{"formula": "adsorbed CH₃CH₂CH on Ru(10-11)", "xc": "rev-vdW-DF2", "remark": "some starts fell apart, so it may be short-lived", "shortest adsorbate-to-substrate C–Ru bond distance [Å]": 2.06, "shortest adsorbate-to-substrate H–Ru bond distance [Å]": 1.76, "max. C-H bond length (adsorbate) [Å]": 1.25, "longest carbon-carbon bond length in the adsorbate [Å]": 1.53}
{"formula": "α-cristobalite SiO2(101) with 4.9 single silanols per nm²", "case": "etch step (*O)2SiF2 + H2S(g) → (*O)SiF2(SH) + *OH (H2S breaking the Si-O back bond; once the site has reacted with 1 HF), 1.63 nm² cell", "xc": "r²SCAN+rVV10", "highest occupied orbital energy of the initial slab on the absolute vacuum scale [eV]": -8.20, "pre-reaction lowest unoccupied energy level of the slab with respect to vacuum [eV]": -1.59, "change in outward dipole moment per cell from the initial surface to the transition state [e Å]": 0.15}
{"formula": "amorphous In-Ga-Zn oxide (In:Ga:Zn = 4:2:3)", "case": "In atom (bonded to 5 O; to 6 O without the defect; 2.72 Å from the defect) at an O vacancy (charge +2; the missing O was bonded to 2 In, 1 Ga and 1 Zn; nearest metals In at 2.0 Å, Zn at 2.3 Å, Ga at 2.3 Å, In at 2.7 Å and In at 3.4 Å)", "xc": "HSE06 on r²SCAN geometries", "remark": "such values missed their lab check, which had only other elements; a learned potential made the glass; the structure isn't a minimum in HSE06", "¹¹⁵In NMR quadrupolar coupling parameter C_Q [MHz]": 320}
{"formula": "Al at the Σ9 (114)[1-10] symmetric tilt grain boundary in fcc Cu", "case": "replacing Cu, 0.92 solute atoms per nm²", "xc": "LAK + Landauer transport", "remark": "the same calculation in r2SCAN missed its lab check on pure metals' clean boundaries; a lower structure may exist; may not be converged", "excess specific resistance relative to the clean boundary [fΩ m²]": 0.015, "area-normalized resistance [fΩ m²]": 0.137, "electron reflection coefficient R (mean) [%]": 13.4, "Landauer conductance divided by cross-sectional area [×10¹⁵ S/m²]": 0.9780}
{"formula": "zinc-blende GeSi", "case": "ordered structure model", "xc": "r²SCAN", "d(Ge–Si) for the 4 closest Si atoms [Å]": 2.40, "force constant k of the Ge–Si stretch (4 nearest Si atoms) [eV/Å²]": 7.3}
{"formula": "gas-phase dissociation Si(OH)2(OMe)2⁺ → Si(OH)2(OMe)⁺ + OCH3", "xc": "ωB97M-V//ωB97X-D3(BJ)", "remark": "not checked against measurements", "0 K dissociation energy [eV]": 1.90}
{"formula": "gas-phase reaction Ir(hfac)(CO)2 + NH3 → Ir(NH2)(CO)2 + Hhfac", "case": "hfac: hexafluoroacetylacetonato", "xc": "ωB97M(2)//PBE0-D3(BJ)", "remark": "not checked against measurements", "molar enthalpy of reaction, Δ_rH_m, at 298 K [kJ/mol]": 147.5}
{"formula": "MgO in the B1 (NaCl) phase", "case": "film orientation: (111), biaxial strain: -2%, SG: R-3m, axes: pseudocubic, a ≤ b ≤ c", "xc": "GGA-PBEsol", "remark": "not checked against measurements", "lattice parameter a [Å]": 4.165, "length of lattice vector b [Å]": 4.165, "c [Å]": 4.165, "volume per formula unit [Å³]": 18.05, "maximum absolute deviation of the lattice angles α, β, γ from 90° [degrees]": 1.1}
{"formula": "tetragonal CuAl₂", "sg": "I4/mcm, #140", "case": "point defect Pᵢ, lowest-energy site, P coordinated by 4 Al", "xc": "r²SCAN", "ħω_min of the three P normal modes (frozen host) [meV]": 36, "P LVM energy (middle of 3 modes, fixed host) [meV]": 36, "highest P vibrational frequency ħω in the rigid-lattice approximation [meV]": 46}
{"formula": "amorphous InGaZnO_x (In/Ga/Zn molar ratio 5/1/6)", "case": "O atom (bonded to 1 In and 2 Zn; 2.64 Å from the defect) at an O vacancy holding one H (charge +1; as H on metal; the missing O was bonded to 2 In and 2 Zn; nearest metals Zn at 2.0 Å, In at 2.2 Å, Zn at 2.2 Å, In at 2.3 Å and Ga at 3.7 Å)", "xc": "r²SCAN", "remark": "not checked against measurements; a learned potential made the glass; without the cell's charged background, about 0.2 eV higher per unit of positive charge; with the core hole its sign may differ", "ΔE_B(O 1s, initial state) with respect to the pristine-film O average [eV]": 0.12, "initial-state O 1s core-level shift (CLS) from the same atom's binding energy in the pristine structure [eV]": 0.36}
{"formula": "loss of Br⁻ from MnBr(CO) on gas-phase electron attachment to leave neutral Mn(CO)", "xc": "r²SCAN-D4//ωB97X-D3(BJ)", "remark": "not checked against measurements; a ligand is only loosely held, with no true bond", "E_th (thermochemical, 0 K) [eV]": 1.15}
{"formula": "amorphous Si3N4 with 4.3 NH2 and 4.3 NH per nm², carrying the product of N-H* + MoF6 → N-MoF5* + HF", "case": "reaction MoF5* + H2 → MoHF4* + HF, 1.16 nm² cell", "xc": "HSE06-D3(BJ)//r²SCAN+rVV10 with a ωB97M-V cluster correction", "remark": "not checked against measurements; its edge-sharing tetrahedra may be unusually reactive; one patch of a glass that a learned potential made; the precursor's own reaction is doubtful; the saddle may be that of another motion; the slab has a lower form", "E_TS − E(separated reactants) [eV]": 0.97}
{"formula": "bare Mo(110)", "case": "reaction TiCl4 → TiCl2* + Cl* + Cl* (in which further bonds part too), 1.12 nm² cell, gas at 10 Pa", "xc": "transition-state theory on r²SCAN+rVV10", "remark": "this method missed its lab check on sticking probabilities; a higher saddle may lie on the way; an unconfirmed saddle; other bonds change too; the saddle may be that of another motion; with estimated vibrations", "log10 of the reverse rate constant in s⁻¹ at 250 °C": 11.6}
{"formula": "m-ZrO₂", "case": "(Ta_{Zr}–Hᵢ) defect complex, charge state 0, C1 symmetry", "xc": "r²SCAN", "bond length r(H–Ta) in the defect centre [Å]": 1.748, "net μ_spin [μB]": 0}
{"formula": "a-InGaZnO₄ with an OH site density of 6.9 sites/nm²", "case": "reaction O-H* + Ru(EtCp)2 → O-Ru(EtCp)* + EtCpH (Ru(EtCp)2 = bis(ethylcyclopentadienyl)ruthenium) at a full inhibitor layer of butanethiol (bound by BuSH + OH* → C4H9S* + H2O; 5.2 per nm²), 1.16 nm² surface unit cell", "xc": "r²SCAN+rVV10", "remark": "not checked against measurements; from a constrained structure, not a true saddle; one patch of a glass that a learned potential made; the slab has a lower form", "E_TS − E(separated reactants) [eV]": 5.48, "activation energy from the adsorbed state [eV]": 6.17, "change in transition-state energy due to the inhibitor (inhibited − uninhibited, most favorable site on each) [eV]": 4.86}
{"formula": "AlN(0001) with 75% of the top-layer Al atoms terminated by NH₂ and 25% by NH₃", "case": "etch step *Al + *NH2 + HF(g) + HF(g) → *Al-F + HF(g) + NH3(g) (HF turning NH2 into NH3, with a second HF as the proton's relay), 1.00 nm² supercell", "xc": "RPBE//r²SCAN+rVV10", "remark": "not checked against measurements; a higher saddle may lie on the way; the polar slab has an unscreened field; the saddle covers only a later part of the step; the saddle covers only part of the step", "reverse barrier from the adsorbed products [eV]": 0.45}